{"formula": "orthorhombic TiSi(001) deposited on orthorhombic FeP2(010)", "xc": "r2SCAN+rVV10", "shortest interfacial contact distance [Å]": 2.26, "interface dipole [eV]": -1.22}
{"formula": "body-centered cubic Ta(110) deposited on scheelite ZrGeO4(001), lattice match 2", "xc": "r2SCAN+rVV10", "shortest interfacial contact distance [Å]": 2.03, "interface dipole [eV]": 0.635}
{"formula": "P63/mmc Mg(0001) on Pnma MgB4(001)", "xc": "r2SCAN+rVV10", "shortest interfacial contact distance [Å]": 2.37, "interface dipole [eV]": -0.707}
{"formula": "trigonal SiTe2(0001) deposited on monoclinic BiVO4(110)", "xc": "r2SCAN+rVV10", "shortest interfacial contact distance [Å]": 3.23, "interface dipole [eV]": -0.173}
{"formula": "cubic LuMg(111) deposited on monoclinic La2Si2O7(001), lattice match 2", "xc": "r2SCAN+rVV10", "shortest interfacial contact distance [Å]": 2.15, "interface dipole [eV]": 0.946}
{"formula": "P4/mmm MnGa(001) on Fd-3m CoAl2O4(110), fit 2", "xc": "r2SCAN+rVV10", "shortest interfacial contact distance [Å]": 2.02}
{"formula": "hexagonal VP(10-10) deposited on rhombohedral CaCN2(11-20)", "xc": "r2SCAN+rVV10", "shortest interfacial contact distance [Å]": 2.07, "interface dipole [eV]": 1.62}
{"formula": "body-centered cubic Ta(100) deposited on B1 MgO(100)", "xc": "r2SCAN+rVV10", "shortest interfacial contact distance [Å]": 2.44, "interface dipole [eV]": 2.42}
{"formula": "body-centered cubic Nb(100) deposited on cubic BeSe(100)", "xc": "r2SCAN+rVV10", "shortest interfacial contact distance [Å]": 2.53, "interface dipole [eV]": -0.119}
{"formula": "P-6m2 MoC(10-10) on P-3m1 La2O3(0001)", "xc": "r2SCAN+rVV10", "shortest interfacial contact distance [Å]": 1.43, "interface dipole [eV]": 2.65}
{"formula": "hexagonal AuSn(10-11) deposited on rhombohedral KNdTe2(10-14)", "xc": "r2SCAN+rVV10", "shortest interfacial contact distance [Å]": 2.73, "interface dipole [eV]": 0.923}
{"formula": "cubic TiW(111) [bcc (111)] deposited on monoclinic In6S7(001)", "xc": "r2SCAN+rVV10", "shortest interfacial contact distance [Å]": 2.35, "interface dipole [eV]": -1.35}
{"formula": "face-centered cubic Au(111) deposited on tetragonal CdZnTe2(100) [zincblende (110)]", "xc": "r2SCAN+rVV10", "shortest interfacial contact distance [Å]": 2.69, "interface dipole [eV]": 0.533}
{"formula": "3C-Ag(100) deposited on orthorhombic SrZrO3(010)", "xc": "r2SCAN+rVV10", "shortest interfacial contact distance [Å]": 2.35, "interface dipole [eV]": 1.04}
{"formula": "rhombohedral NiS(02-21) deposited on cubic InSb(110)", "xc": "r2SCAN+rVV10", "shortest interfacial contact distance [Å]": 2.52, "interface dipole [eV]": 0.967}
{"formula": "trigonal CaCd2Sb2(0001) deposited on trigonal SiO2(10-10)", "xc": "r2SCAN+rVV10", "shortest interfacial contact distance [Å]": 2.09}
{"formula": "face-centered cubic Al(111) deposited on orthorhombic Al4CO4(110)", "xc": "r2SCAN+rVV10", "shortest interfacial contact distance [Å]": 1.79, "interface dipole [eV]": 0.248}
{"formula": "tetragonal MoO2(100) deposited on cubic CdTe(110)", "xc": "r2SCAN+rVV10", "shortest interfacial contact distance [Å]": 3.17, "interface dipole [eV]": 0.785}
{"formula": "orthorhombic BiTi8O7(010) deposited on loellingite FeAs2(010)", "xc": "r2SCAN+rVV10", "shortest interfacial contact distance [Å]": 2.62, "interface dipole [eV]": -1.78}
{"formula": "orthorhombic CuSe2(010) deposited on α-Zn2SiO4(11-20)", "xc": "r2SCAN+rVV10", "shortest interfacial contact distance [Å]": 1.92, "interface dipole [eV]": -1.16}
{"formula": "Cu3Au-type HfIr3(110) deposited on monoclinic ScAl3N4(010) [wurtzite (11-20)]", "xc": "r2SCAN+rVV10", "shortest interfacial contact distance [Å]": 1.95, "interface dipole [eV]": 1.26}
{"formula": "P6/mmm YCu5(0001) on Fd-3m LaNi2(111)", "xc": "r2SCAN+rVV10", "shortest interfacial contact distance [Å]": 2.43, "work function difference (film minus the substrate) [eV]": 1.15}
{"formula": "hexagonal LaGa2(10-12) deposited on chalcopyrite-type ZnSnSb2(100), lattice match 2", "xc": "r2SCAN+rVV10", "shortest interfacial contact distance [Å]": 2.59, "interface dipole [eV]": -1.98}
{"formula": "Fm-3m ScB12(110) on P-4m2 InGaAs2(100) [zincblende (110)]", "xc": "r2SCAN+rVV10", "shortest interfacial contact distance [Å]": 2.03, "interface dipole [eV]": 0.950}
{"formula": "orthorhombic Ni2Si(001) deposited on tetragonal K2HgO2(110)", "xc": "r2SCAN+rVV10", "shortest interfacial contact distance [Å]": 1.60, "interface dipole [eV]": 2.13}
{"formula": "hexagonal Ti(0001) deposited on cubic Ca3BiN(100), lattice match 2", "xc": "r2SCAN+rVV10", "shortest interfacial contact distance [Å]": 1.89, "interface dipole [eV]": 2.87}
{"formula": "R-3m LiPb(10-11) on C2/c Bi2Se3O10(11-1)", "xc": "r2SCAN+rVV10", "shortest interfacial contact distance [Å]": 1.88, "interface dipole [eV]": -1.12}
{"formula": "rhombohedral HgIn(10-14) deposited on rhombohedral RbTbSe2(11-20), lattice match 2", "xc": "r2SCAN+rVV10", "shortest interfacial contact distance [Å]": 2.78, "interface dipole [eV]": 1.11}
{"formula": "tetragonal V8N(100) deposited on cubic Ge(100)", "xc": "r2SCAN+rVV10", "shortest interfacial contact distance [Å]": 2.42, "interface dipole [eV]": -0.338}
{"formula": "P-3m1 PtSe2(0001) on P41212 MgAs4(100)", "xc": "r2SCAN+rVV10", "shortest interfacial contact distance [Å]": 2.62, "interface dipole [eV]": 0.291}
{"formula": "bcc Cr(100) deposited on cubic LiBr(100)", "xc": "r2SCAN+rVV10", "shortest interfacial contact distance [Å]": 2.71, "interface dipole [eV]": 0.982}
{"formula": "cubic CoSi2(110) deposited on cubic KZnF3(100)", "xc": "r2SCAN+rVV10", "shortest interfacial contact distance [Å]": 1.71, "interface dipole [eV]": 0.0504}